## alpha-quartz SiO2, Zr(Si)-O(i) complex, N↑ − N↓ equivalent to 1 μB at q = +1 and 0 μB at q = 0
HSE06 results
remark: it has rearranged away from the named sites; one vibration describes it poorly; such values missed their lab check
Huang–Rhys S of the final charge state +1 after a vertical transition at the geometry of charge state 0: 64
ħΩ (charge +1, +1/0 configuration coordinate): 24 meV
Huang–Rhys S of the final charge state 0 after a vertical transition at the geometry of charge state +1: 100
ħΩ (charge 0, +1/0 configuration coordinate): 26 meV
emission FWHM at 0 K for electron capture in charge state +1: 0.51 eV

## B4 ZnO, P(O), N↑ − N↓ equivalent to 0 μB at q = +1 and 1 μB at q = 0
HSE06 results
remark: one charge is never the lowest (negative U); a lower electronic state was found; one vibration describes it poorly; from an extrapolated curve; such values missed their lab check
Huang–Rhys S of the final charge state 0 after a vertical transition at the geometry of charge state +1: 82

## α-Al2O3 (R-3c, No. 167), C(O), N↑ − N↓ equivalent to 1 μB at q = +1 and 2 μB at q = 0
r2SCAN results
remark: one charge is never the lowest (negative U); a lower electronic state was found; one vibration describes it poorly; such values missed their lab check
Huang–Rhys S of the final charge state +1 after a vertical transition at the geometry of charge state 0: 20
ħΩ (charge +1, +1/0 configuration coordinate): 67 meV
Huang–Rhys S of the final charge state 0 after a vertical transition at the geometry of charge state +1: 85
ħΩ (charge 0, +1/0 configuration coordinate): 54 meV

## alpha-GaN, Ca(Ga)-P(N) complex, net spin moment: 0 μB for charge +1, 1 μB for charge 0, metastable defect configuration for charge +1
r2SCAN results
remark: it has rearranged away from the named sites; one vibration describes it poorly; from an extrapolated curve; such values missed their lab check
Huang–Rhys S of the final charge state +1 after a vertical transition at the geometry of charge state 0: 25
Huang–Rhys S of the final charge state 0 after a vertical transition at the geometry of charge state +1: 110

## β-Si3N4 (P63/m), P on Si's site next to interstitial O, net spin 1 μB at charge -2 and 0 μB at charge -3, in a metastable form at charge -3
HSE06 results
remark: one charge is never the lowest (negative U); one vibration describes it poorly; such values missed their lab check
Huang–Rhys S of the final charge state -2 after a vertical transition at the geometry of charge state -3: 47
ħΩ (charge -2, -2/-3 configuration coordinate): 30 meV
Huang–Rhys S of the final charge state -3 after a vertical transition at the geometry of charge state -2: 40
ħΩ (charge -3, -2/-3 configuration coordinate): 56 meV
spectral width of the emission at T = 0 K (h⁺ capture, initial q = -3): 0.54 eV

## zinc-blende SiGe (F-43m), interstitial H next to interstitial O, an ordered alloy, net spin 0 μB at charge +1 and 1 μB at charge 0, in a metastable form at charge +1
HISS results
remark: one charge is never the lowest (negative U); one vibration describes it poorly; such values missed their lab check
Huang–Rhys S of the final charge state +1 after a vertical transition at the geometry of charge state 0: 20
ħΩ (charge +1, +1/0 configuration coordinate): 44 meV
Huang–Rhys S of the final charge state 0 after a vertical transition at the geometry of charge state +1: 5.2
ħΩ (charge 0, +1/0 configuration coordinate): 49 meV
emission FWHM at 0 K for electron capture in charge state +1: 0.04 eV

## monoclinic ZrO2, Tc(Zr), N↑ − N↓ equivalent to 1 μB at q = -2 and 2 μB at q = -3
DD-r²SCAN results
remark: the spin is unsure; a lower electronic state was found; one charge is never the lowest (negative U); one vibration describes it poorly; from an extrapolated curve; such values missed their lab check
Huang–Rhys S of the final charge state -3 after a vertical transition at the geometry of charge state -2: 80

## beta-Ga2O3 (C2/m), C on O's site next to a vacancy of O, on the O site with 4 Ga neighbours at a mean 2.01 Å and the O site with 3 Ga neighbours at a mean 1.87 Å, net spin 0 μB at charge +2 and 1 μB at charge +1, in a metastable form at charge +1
DD-r²SCAN results
remark: one charge is never the lowest (negative U); one vibration describes it poorly; such values missed their lab check
Huang–Rhys S of the final charge state +2 after a vertical transition at the geometry of charge state +1: 64
ħΩ (charge +2, +2/+1 configuration coordinate): 35 meV
ħΩ (charge +1, +2/+1 configuration coordinate): 22 meV

## zinc-blende GaAs (F-43m), Te on As's site next to a vacancy of As, net spin 1 μB at charge +1 and 0 μB at charge 0
DD-r²SCAN results
remark: one charge is never the lowest (negative U); one vibration describes it poorly; from an extrapolated curve; such values missed their lab check
Huang–Rhys S of the final charge state +1 after a vertical transition at the geometry of charge state 0: 50

## bixbyite In2O3, As(O), net spin moment: 0 μB for charge +5, 1 μB for charge +4, metastable defect configuration for charge +5
DD-r²SCAN results
remark: it has rearranged away from the named sites; one charge is never the lowest (negative U); an unsure charge correction; one vibration describes it poorly; from an extrapolated curve; such values missed their lab check
Huang–Rhys S of the final charge state +4 after a vertical transition at the geometry of charge state +5: 83

## wurtzite BeO, F(O), net spin moment: 1 μB for charge -2, 0 μB for charge -3, metastable defect configuration for charge -2
r2SCAN results
remark: it has rearranged away from the named sites; one charge is never the lowest (negative U); one vibration describes it poorly; such values missed their lab check
Huang–Rhys S of the final charge state -2 after a vertical transition at the geometry of charge state -3: 42
ħΩ (charge -2, -2/-3 configuration coordinate): 48 meV
Huang–Rhys S of the final charge state -3 after a vertical transition at the geometry of charge state -2: 35
ħΩ (charge -3, -2/-3 configuration coordinate): 47 meV
spectral width of the emission at T = 0 K (h⁺ capture, initial q = -3): 0.64 eV

## monoclinic HfO2 (P21/c), W on Hf's site next to a vacancy of Hf, net spin 0 μB at charge 0 and 1 μB at charge -1
HISS results
remark: one charge is never the lowest (negative U); one vibration describes it poorly; from an extrapolated curve; such values missed their lab check
Huang–Rhys S of the final charge state 0 after a vertical transition at the geometry of charge state -1: 53